Calculated properties

Formula; Case; Theory; Remark; Average distance from Mg to its nearest neighbors [Å]; Shift of Mg away from its nominal lattice site [Å]; Mean radius R1 of the replaced atom's first coordination shell in the dopant-free host [Å]
Mg-substituted GaSb (F-43m, 1.56% Mg occupancy on the Ga site, 2.7×10²⁰ cm⁻³); periodic array of neutral dopants, at the undoped r2SCAN+rVV10 lattice, site symmetry -43m; r2SCAN meta-GGA; not checked against measurements; 2.718; 0.00; 2.643